Computed values

Crystal; Space group; System; Functional; Remark; Zero-phonon line (ZPL) for hole capture at q = 0 [eV]; Franck–Condon relaxation energy on hole trapping by the 0 charge state [eV]; Average phonon energy for hole capture in charge state 0 [meV]; Lower-bound estimate of the Huang–Rhys parameter S for hole trapping in charge state 0; Classical hole capture barrier from the configuration coordinate diagram (initial charge 0) [eV]; Photoluminescence peak energy for radiative recombination of a valence-band hole with the defect in charge state 0 [eV]
cubic barium zirconate; -; Nb_Zr; r²SCAN with HSE06 band edges; further charges may be stable; 3.83; 0.92; 82; 11.3; 2.29; 2.91
Sr₂Ge₃O₈; C2/m, no. 12; Geᵢ; r²SCAN with HSE06 band edges; -; 3.66; 2.25; 35; 63.6; 0.22; 1.41